[r2SCAN on HSE06 geometries] HfSiO4 (I41/amd), La on Hf's site next to Si on Hf's site, charge -2, spin 1/2, about C1 symmetry, nucleus: O with 1 Si at 1.63 Å and 1 Hf at 2.09 Å, 2.2 Å from the atom with the most spin: atomic spin population (Voronoi partitioning) = 0.054 electrons
[HSE06 hybrid DFT] Si, defect pair of a substitutional Sn dopant and a substitutional Pt dopant, charge -1, spin 1/2, about C1 symmetry, nucleus: Si with 1 Pt at 2.31 Å and 3 Si at 2.33 to 2.37 Å, 2.31 Å from the atom with the most spin (remark: sensitive to the k-mesh): atomic spin population (Voronoi partitioning) = 0.172 electrons, l = 0 projected spin population in the atom's PAW sphere = 0.014 electrons, spin-up minus spin-down p occupation in the atom's PAW sphere = 0.057 electrons, integrated d spin density inside the atomic PAW sphere = 0.001 electrons
[HSE06 hybrid DFT] 4H-SiC, defect pair of F in an interstitial position and substitutional Mg on the Si site, 4H polytype, charge +1, spin 1, on the quasi-cubic site of Si, about Cs symmetry, nucleus: Si with 4 C at 1.85 to 1.95 Å and 1 Mg at 2.58 Å, 1.87 Å from the atom with the most spin, mean of 2 alike: atomic spin population (Voronoi partitioning) = 0.009 electrons, l = 0 projected spin population in the atom's PAW sphere = -0.003 electrons, spin-up minus spin-down p occupation in the atom's PAW sphere = -0.006 electrons, integrated d spin density inside the atomic PAW sphere = 0.013 electrons
[r2SCAN on HSE06 geometries] monoclinic HfO2 (P21/c, no. 14), defect pair of substitutional W on the Hf site and substitutional Sr on the Hf site, charge -2, spin 1, about C1 symmetry, nucleus: Hf with 7 O at 2.06 to 2.26 Å, 3.4 Å from the atom with the most spin: atomic spin population (Voronoi partitioning) = 0.005 electrons
[PBEsol on HSE06 geometries] HfZrO4 (Pc, no. 7), defect pair of a vacant O site and substitutional W on the Hf site, polar orthorhombic phase, Hf and Zr in alternate (001) planes, charge 0, spin 1, on the O site with 2 Hf and 2 Zr at a mean 2.19 Å, about C1 symmetry, nucleus: Zr with 6 O at 2.07 to 2.21 Å, 3.33 Å from the atom with the most spin: atomic spin population (Voronoi partitioning) = 0.009 electrons
[PBEsol on HSE06 geometries] zinc-blende SiGe (F-43m, no. 216), Mn in an interstitial position, an ordered alloy, charge 0, spin 3/2, about C3v symmetry, nucleus: Si with 4 Ge at 2.38 to 2.43 Å and 1 Mn at 2.53 Å, 2.53 Å from the atom with the most spin (remark: the ground state is unsure): atomic spin population (Voronoi partitioning) = 0.050 electrons
[r2SCAN on HSE06 geometries] alpha-Al2O3 (R-3c), Cl on O's site next to Ge on Al's site, charge +1, spin 1/2, about C1 symmetry, nucleus: O with 3 Al at 1.86 to 1.97 Å and 1 Ge at 2.21 Å, 2.21 Å from the atom with the most spin (remark: this charge is never the stable one): atomic spin population (Voronoi partitioning) = 0.051 electrons
[DD-PBE0 on HSE06 geometries] monoclinic ZrO2 (P21/c, no. 14), substitutional Os on the Zr site, charge +3, spin 1/2, about C1 symmetry, nucleus: Os with 7 O at 1.82 to 2.20 Å, part of the defect and with the most spin: atomic spin population (Voronoi partitioning) = 0.647 electrons
[r2SCAN on HSE06 geometries] zinc-blende GaP (F-43m), N on P's site next to a vacancy of Ga, charge -1, spin 1, about C3v symmetry, nucleus: Ga with 4 P at 2.34 to 2.37 Å, 2.34 Å from the atom with the most spin, mean of 3 alike: atomic spin population (Voronoi partitioning) = 0.004 electrons
[PBEsol on HSE06 geometries] wurtzite GaN (P63mc), Ca on Ga's site next to P on N's site, charge 0, spin 1/2, about C3v symmetry, nucleus: P with 3 Ga at 2.23 Å and 1 Ca at 2.61 Å, part of the defect and with the most spin: atomic spin population (Voronoi partitioning) = 0.500 electrons
[r2SCAN on HSE06 geometries] Ge, defect pair of a substitutional P dopant and a substitutional Bi dopant, at the measured lattice, charge +1, spin 1/2, about Cs symmetry, nucleus: Ge with 3 Ge at 2.42 to 2.44 Å and 1 Bi at 2.70 Å, 4.52 Å from the atom with the most spin, mean of 2 alike (remark: this charge is never the stable one): atomic spin population (Voronoi partitioning) = 0.094 electrons
[DD-PBE0 on HSE06 geometries] hexagonal La2O3, defect pair of substitutional Sr on the La site and substitutional F on the O site, charge +1, spin 1/2, on the O site with 6 La at a mean 2.73 Å, about C1 symmetry, nucleus: La with 7 O at 2.29 to 2.82 Å, 2.82 Å from the atom with the most spin (remark: a lower, rearranged state exists): atomic spin population (Voronoi partitioning) = 0.000 electrons
[PBEsol on HSE06 geometries] rutile TiO2 (P42/mnm, no. 136), substitutional Mn on the Ti site, charge 0, spin 3/2, about D2h symmetry, nucleus: Ti with 6 O at 1.93 to 1.99 Å, 2.93 Å from the atom with the most spin, mean of 2 alike: atomic spin population (Voronoi partitioning) = 0.010 electrons
[HSE06 hybrid DFT] alpha-quartz SiO2 (P3221, no. 154), defect pair of substitutional Zr on the Si site and substitutional As on the Si site, charge 0, spin 1/2, about C1 symmetry, nucleus: Si with 4 O at 1.61 to 1.63 Å, 3.11 Å from the atom with the most spin (remark: this charge is never the stable one): atomic spin population (Voronoi partitioning) = 0.009 electrons, l = 0 projected spin population in the atom's PAW sphere = 0.002 electrons, spin-up minus spin-down p occupation in the atom's PAW sphere = 0.005 electrons, integrated d spin density inside the atomic PAW sphere = 0.004 electrons
[r2SCAN on HSE06 geometries] β-Si3N4, defect pair of substitutional Ti on the Si site and substitutional P on the Si site, charge 0, spin 1/2, about C1 symmetry, nucleus: Si with 4 N at 1.67 to 1.74 Å, 2.98 Å from the atom with the most spin: atomic spin population (Voronoi partitioning) = 0.007 electrons
[PBEsol on HSE06 geometries] Si2N2O (Cmc21, no. 36), defect pair of O on the N site and substitutional Al on the Si site, charge -1, spin 1/2, about C1 symmetry, nucleus: Al with 2 O at 1.71 to 1.74 Å and 2 N at 1.83 to 1.84 Å, part of the defect, 3.65 Å from the atom with the most spin (remark: this charge is never the stable one): atomic spin population (Voronoi partitioning) = 0.000 electrons